First-principles data

* rhodium palladium zinc iodide (RhPd$_{4}$ZnI) (space group P4/mmm): DFT-r2SCAN net spin moment 0.00 Bohr magnetons per atom
* hafnium platinum aluminum antimonide (Hf$_{2}$Pt$_{2}$AlSb) (space group I$\bar{4}$2d): DFT-r2SCAN net spin moment 0.00 Bohr magnetons per atom
* gadolinium rhodium titanium oxide (GdRhTiO$_{5}$) (space group Pbam): r²SCAN+U (remark: the magnetic order is undecided) net spin moment 0.00 Bohr magnetons per atom
* iridium copper boride (Ir2CuB2) (space group C2): DFT-r2SCAN net spin moment 0.00 Bohr magnetons per atom